compound & symmetry & case & theory & remark & result \\
\hline
aqueous cleavage of the Ge-O bond of GeH3-OH by H2O2 (keeping its O-O bond) & - & with 3 extra explicit water molecules and 1 M etchant, via an associative route & ωB97M-V/C-PCM//B3LYP-D4 & this method missed its lab check & largest free energy barrier at 25 °C measured from the reactants or any preceding minimum 94.6 kJ mol⁻¹; lg(k/s⁻¹) per bond from Eyring theory at 25 °C and c(etchant) = 1 mol/L -3.8 \\
fluorinated rutile SnO2(110), with 4.7 terminal F and 4.7 bridging F per nm² & - & etch step *SnF + HF(g) → *SnF-F + H (on 1 O) (HF splitting its H-F bond), 1.29 nm² surface cell & r2SCAN+rVV10 & sensitive to the slab's thickness & outward dipole moment of the cell with the products adsorbed, relative to the unreacted surface 0.16 e Å \\
amorphous Ga2O3 & - & Ga atom (bonded to 4 O; 3.44 Å from the defect) at an O vacancy holding one H (charge -1; as H on metal; the missing O was bonded to 3 Ga; nearest metals Ga at 1.6 Å, Ga at 1.9 Å, Ga at 2.4 Å, Ga at 3.2 Å and Ga at 3.5 Å) & HSE06 on r2SCAN geometries & such values missed their lab check; a learned potential made the glass; metals trap two of the electrons, and in HSE06 such forms are almost never as stable as charge +1 & ⁷¹Ga NMR quadrupolar coupling parameter C_Q 19.9 MHz \\
dissociation of adsorbed RuO$_{4}$ into adsorbed RuO$_{3}$ and O on H-precovered Ru(0001) (7.9 H atoms per nm²) & - & surface cell area 1.02 nm² & harmonic transition-state theory on RPBE//rev-vdW-DF2 & an adsorbed state may be short-lived; it may split as it lands; no saddle, as the path falls straight to the products; may be too fast, as any rise to the separated fragments isn't counted & 200 °C forward rate constant, log10(k/s⁻¹) 13.0; 300 °C forward rate constant, log10(k/s⁻¹) 13.1; 400 °C forward rate constant, log10(k/s⁻¹) 13.1 \\
neutral Se atom interacting with a neutral Au atom in vacuum & - & lowest-energy electronic solution found, classical scattering integral over the repulsive part of the pair potential, Se impact on Au at rest, energy as E$_{lab}$ & scalar-relativistic r2SCAN & not checked against measurements & −(1/N)(dE/dx)_n at E = 140 eV 277 eV Å²; −(1/N)(dE/dx)_n at E = 420 eV 550 eV Å²; −(1/N)(dE/dx)_n at E = 1401 eV 1050 eV Å²; −(1/N)(dE/dx)_n at E = 4203 eV 1740 eV Å² \\
the reaction AlH(CH3)2Cl* → Al(CH3)2Cl* + H* on Al-terminated θ-CuAl2(001) & - & - & harmonic transition-state theory on RPBE//rev-vdW-DF2 & an adsorbate has partly split & 200 °C forward rate constant, log10(k/s⁻¹) 8.7; 300 °C forward rate constant, log10(k/s⁻¹) 9.5; 400 °C forward rate constant, log10(k/s⁻¹) 10.0 \\
surface reaction *HCl → *Cl + *H on the Rh(111) surface already carrying 7.0 chlorine atoms per nm² & - & surface cell area 1.01 nm² & rev-vdW-DF2 & this method missed its lab check on clean surfaces' barriers; it binds differently on the clean surface; the clean surface's value is doubtful & difference in gas-referenced transition-state energy between the covered and clean surfaces (covered − clean) 0.50 eV \\
Ce-doped tetragonal ZrO$_{2}$ (P42/nmc) with 12.5% of the cation sites substituted & - & on a (001) polar-phase template at 0% epitaxial strain, in its own energetically favored orientation, one Zr$_{28}$Ce$_{4}$O$_{64}$ quasirandom configuration & r2SCAN+rVV10 & - & mean Z* of Ce 5.45 e; mean Z* of Zr 5.49 e; mean Z* of O -2.74 e \\
amorphous oxide with a metal composition of In:Ga:Zn = 1:2:1 & - & Zn atom (bonded to 5 O; 3.47 Å from the defect) at an O vacancy holding two H (charge +2; as one H on metal and a hydroxyl; the missing O was bonded to 1 In, 2 Ga and 1 Zn; nearest metals Zn at 1.8 Å, In at 2.0 Å, Ga at 2.4 Å, Ga at 2.8 Å and Ga at 3.2 Å) & r²SCAN & such values missed their lab check; a learned potential made the glass; includes a lasting rearrangement of the glass; the sign means little, as η is near 1 & ⁶⁷Zn NMR quadrupolar coupling parameter C_Q -16.1 MHz; asymmetry parameter of the nuclear quadrupole interaction 0.97 \\
initially bare c-TaN(100), with 7.8 N per nm² each exchanged for 3 F & - & 0.77 nm² surface cell & r2SCAN+rVV10 & a rebuilt layer, which a real surface needn't reach; r2SCAN+rVV10's magnetism here may be an artefact; the slab may be too thin; the starting surface has a lower form & average Bader charge, before surface modification, on surface Ta atoms that receive 1 added F 1.94 e; mean net atomic charge (Bader) after modification, surface Ta with 1 added F neighbours 2.03 e; initial mean bond distance to back-bonded N neighbors, intact bonds, for surface Ta that takes up 1 added F 2.201 Å; avg. Ta-N back bond length, modified surface, intact bonds, surface Ta with 1 added F 2.191 Å \\
La2NiGa10 & I4/mmm & r2SCAN structure & HSE06 & - & specific Sharvin conductance, (001) plane 0.144 ×10¹⁵ S/m²; specific Sharvin conductance, (100) plane 0.319 ×10¹⁵ S/m²; specific Sharvin conductance, (110) plane 0.302 ×10¹⁵ S/m²; specific Sharvin conductance, (101) plane 0.317 ×10¹⁵ S/m²; specific Sharvin conductance, (111) plane 0.301 ×10¹⁵ S/m² \\
gaseous SiMe2(nPr) & - & name: dimethyl(propyl)silicon & PBE0-D3(BJ)//ωB97X-D3(BJ) & not checked against measurements & VIE 7.09 eV; IP_ad 6.03 eV; vertical electron affinity 0.17 eV; anion vertical detachment energy 1.33 eV \\
stepped Si(001)-(2×1) with rebonded SB steps, H-terminated except at the reaction site & - & reaction SiH3CH3(g) → SiH2CH3* + H* (dissociative adsorption) at two neighbouring rebonded atoms at a step's foot (bare Si and bare Si), 4.73 nm² surface cell & r2SCAN+rVV10 & - & d_Si-Si (new bond, final state) 2.34 Å; H-Si bond length of the newly formed bond in the product 1.49 Å \\
the gas-phase protolysis AlCl3 + N2H4 → Al(NH2NH)Cl2 + HCl & - & - & collision-limit rate theory on r2SCAN-D4//ωB97X-D3(BJ) & the same calculation in ωB97M-V missed its lab check on rates; no saddle was found, and the real rate may be far lower; the pair may be trapped as a complex; a second search found a slower path, over a saddle & log10 of an upper bound on the high-pressure-limit rate coefficient in cm³ molecule⁻¹ s⁻¹ at 100 °C -15.1; log10 of an upper bound on the high-pressure-limit rate coefficient in cm³ molecule⁻¹ s⁻¹ at 200 °C -13.9; log10 of an upper bound on the high-pressure-limit rate coefficient in cm³ molecule⁻¹ s⁻¹ at 300 °C -13.1; log10 of an upper bound on the high-pressure-limit rate coefficient in cm³ molecule⁻¹ s⁻¹ at 400 °C -12.5 \\
tetragonal Cs2 In3 & I4/mmm & cell and coordinates from the r²SCAN meta-GGA & r2SCAN + SOC & its Fermi surface is small, so slight doping could change this greatly; it has a gap, or nearly one, in some functional, so may be no metal & specific Sharvin conductance, (001) plane 0.00225 ×10¹⁵ S/m²; specific Sharvin conductance, (100) plane 0.00926 ×10¹⁵ S/m²; specific Sharvin conductance, (110) plane 0.00871 ×10¹⁵ S/m²; specific Sharvin conductance, (101) plane 0.00860 ×10¹⁵ S/m²; specific Sharvin conductance, (111) plane 0.00840 ×10¹⁵ S/m² \\
single Ir atom on unsupported 1H-phase MoS$_{2}$ monolayer with one Mo atom removed & - & - & HSE06+rVV10 on r2SCAN+rVV10 geometries & the same calculation in r2SCAN+rVV10 missed its lab check & E$_{b}$ at the lowest-energy site, relative to the free atom (positive = bound) 11.35 eV; energy at the most stable site relative to an adatom on the pristine sheet -8.32 eV \\
an isolated pair of neutral Mg and Y atoms & - & lowest electronic state found, relative to the separate atoms & scalar-relativistic CCSD(T) & not checked against measurements & V(r = 3 Å) -0.013 eV \\
free-standing (001) slab of monoclinic (P21/c) HfO$_{2}$ with 6 cation layers & - & 1 HF(ads) per side per cell, cell area 26 Å² & r2SCAN+rVV10 & not checked against measurements; sensitive to the arrangement of H; the k-mesh can miss a band edge & ionization energy averaged over both surfaces 7.93 eV; mean of the top- and bottom-surface EAs 3.22 eV; calculated bandgap (counting any surface states) 4.71 eV \\
zinc-blende GaAs & F-43m & O on As's site, charge +1, no free-carrier scattering, 1e20 defects/cm³ & PBEsol (partly with r2SCAN force constants) + T-matrix and Boltzmann transport & the same calculation in r2SCAN missed its lab check on dopants that give free carriers; the defect's scattering is probably a little low & LTC at 300 K with the defect modelled solely by changes in interatomic force constants 17.1 W m-1 K-1 \\
fourth transition state in the aqueous cleavage of the Si-N bond of SiF3-N(SiH3)2 (a cluster model of silicon nitride) by water (helped by ethylenediamine) & - & 3 further explicit waters, etchant at 1 mol/L, associative path; at this point: H transfer & B3LYP-D4/C-PCM & - & internuclear distance of the scissile Si–N bond to the leaving group 1.985 Å; magnitude of the imaginary wavenumber 1160 cm^-1 \\
non-crystalline InGaZnO$_{4}$ with 6.9 surface OH per nm² & - & reaction O-H* + O-WF5* → (O)2WF4* + HF (later ligand exchange; following O-H* + WF6 → O-WF5* + HF; the grafted W is bonded to one O and one OH of the surface), 1.16 nm² surface cell & r2SCAN+rVV10 & one patch of a glass that a learned potential made & ΔZPE‡ -0.11 eV; ΔZPE of reaction (to separated products) -0.13 eV \\
Pca2₁ ZrO$_{2}$ with 3.12% Ba on cation sites, compensated by vacancies on 1.56% of O sites & - & (001) film with ε$_{xx}$ = ε$_{yy}$ = -1% in the film plane, one Zr$_{31}$BaO$_{63}$ SQS supercell, homogeneous reversal via space group Pbcm, O atoms traversing the cation planes & PBEsol & the same calculation in r2SCAN+rVV10 missed its lab check; real films switch at far lower fields & ideal coercive field from the steepest point of the switching energy profile, forward 17.2 MV/cm; E$_{c}$,int from the path's maximum slope, backward direction 15.7 MV/cm \\
low-cristobalite SiO$_{2}$(101) (single-silanol coverage: 4.9 nm⁻²) & - & band of the torsion of OH bonded to Si (one mode per cell) at the reacting site after the step O-H* + HfCp(NMe2)3 → O-Hf(C5H5)(NMe2)2* + HNMe2, cell area 1.6 nm² & r2SCAN+rVV10 & such values missed their lab check in r2SCAN+rVV10; the product may have lower forms & harm. freq. 1021 cm^-1; harmonic frequency with H replaced by D 728 cm^-1 \\
bare W(110) & - & reaction HfI4 → HfI3* + I* at a full inhibitor layer of 3-hexyne (bound by hexyne → C6H9* + ½ H2; 3.4 per nm²), less one molecule per cell,, 1.48 nm² cell, gas at 10 Pa & transition-state theory on r2SCAN+rVV10 & not checked against measurements; an unconfirmed saddle; with estimated vibrations & log10(net TOF / s⁻¹) at 150 °C, without competing reactions 4.0; log10(net TOF / s⁻¹) at 250 °C, without competing reactions 3.9; log10(net TOF / s⁻¹) at 350 °C, without competing reactions 3.9 \\